Computed values

Calculations on Ir1 Y1 Zn2 (Pnma) with r2SCAN meta-GGA yield a mean imaginary part of the interband dielectric function from 800 to 2500 nm of 32.
With r2SCAN meta-GGA, we obtain for Mg2Pd9Te (P4/mmm) a mean imaginary part of the interband dielectric function from 800 to 2500 nm of 46.
With r2SCAN meta-GGA, we obtain for CaZrCo4P4 (P4/mmm) a mean imaginary part of the interband dielectric function from 800 to 2500 nm of 26.
Calculations on Ga4 Ir1 Ni1 Y2 (Amm2) with r2SCAN meta-GGA yield a mean imaginary part of the interband dielectric function from 800 to 2500 nm of 29.
With r2SCAN meta-GGA, we obtain for Al8 Hf2 Ni1 (P4/mmm) a mean imaginary part of the interband dielectric function from 800 to 2500 nm of 42.
Calculations on B1 Nb1 (Pnma) with r2SCAN meta-GGA yield a mean imaginary part of the interband dielectric function from 800 to 2500 nm of 35.
Calculations on Sc4IrAl3 (Pmmm) with r2SCAN meta-GGA yield a mean imaginary part of the interband dielectric function from 800 to 2500 nm of 26.
With r2SCAN meta-GGA, we obtain for Ca2 Ga1 Sn1 (P2$_{1}$/m) a mean imaginary part of the interband dielectric function from 800 to 2500 nm of 8.3.
Calculations on S3 Ti2 (R-3) with r2SCAN meta-GGA yield a mean imaginary part of the interband dielectric function from 800 to 2500 nm of 20.
Calculations on Al4 C6 Hf3 (R-3m) with r2SCAN meta-GGA yield a mean imaginary part of the interband dielectric function from 800 to 2500 nm of 10.
With r2SCAN meta-GGA, we obtain for C1 Ga1 Mn2 (R3m) a mean imaginary part of the interband dielectric function from 800 to 2500 nm of 29.
With r2SCAN meta-GGA, we obtain for La2 Pd1 Si1 (P2$_{1}$/m) a mean imaginary part of the interband dielectric function from 800 to 2500 nm of 30.
With r2SCAN meta-GGA, we obtain for Al2 Ba1 Ga2 Sr1 (P4mm) a mean imaginary part of the interband dielectric function from 800 to 2500 nm of 17.
With r2SCAN meta-GGA, we obtain for Cu1 Ni2 Si4 (R-3m) a mean imaginary part of the interband dielectric function from 800 to 2500 nm of 15.
With r2SCAN meta-GGA, we obtain for Nb3 Si4 Ti3 (Amm2) a mean imaginary part of the interband dielectric function from 800 to 2500 nm of 38.
Calculations on CoTeS (P3m1) with r2SCAN+rVV10 yield a mean imaginary part of the interband dielectric function from 800 to 2500 nm of 24.
With r2SCAN meta-GGA, we obtain for TbAu2Si2 (I4/mmm) a mean imaginary part of the interband dielectric function from 800 to 2500 nm of 23.
Calculations on ZrMnGe2 (P4/nmm) with r2SCAN meta-GGA yield a mean imaginary part of the interband dielectric function from 800 to 2500 nm of 44.
With r2SCAN meta-GGA, we obtain for Si1 Ta2 V3 (R-3m) a mean imaginary part of the interband dielectric function from 800 to 2500 nm of 51.
Calculations on Au9 Ba1 Zn3 (C2/m) with r2SCAN meta-GGA yield a mean imaginary part of the interband dielectric function from 800 to 2500 nm of 48.
With r2SCAN meta-GGA, we obtain for Co2 Fe1 W1 (P4/mmm) a mean imaginary part of the interband dielectric function from 800 to 2500 nm of 38.
Calculations on Co1 Pt3 (Pmmm) with r2SCAN meta-GGA yield a mean imaginary part of the interband dielectric function from 800 to 2500 nm of 63.
With r2SCAN meta-GGA, we obtain for Au1 Cu4 Pd5 (P4/mmm) a mean imaginary part of the interband dielectric function from 800 to 2500 nm of 26.
Calculations on Ir5 Nb2 Ru1 (Pbam) with r2SCAN meta-GGA yield a mean imaginary part of the interband dielectric function from 800 to 2500 nm of 36.